Compound & Space group & Case & Functional & net spin moment [μB per atom] \\
\hline
Co2PtPd & P4mm & -3.6% biaxial strain in the (110) plane & DFT (PBE) & 1.11 \\
Sc4Ni7Si2 & Pbam & - & DFT (PBE) & 0.00 \\
rhombohedral CoCu$_{4}$Ru & R$\bar{3}$m & - & DFT (PBEsol) & 0.49 \\
MnS & R-3m & on the lattice of MnSe & PBE0 & 0.00 \\